Computed values

When MgAl2SiN4 (Pmn2_1) is calculated with r2SCAN, the heat of formation is -1.50 eV atom⁻¹.
When Ca2Tc6Zn7 (P31m) (spin-orbit: if heavy) is calculated with r2SCAN with the coupling to phonons, the Sommerfeld coefficient γ (r2SCAN, SOC-corrected where applicable) is 23.80 mJ/(mol K²).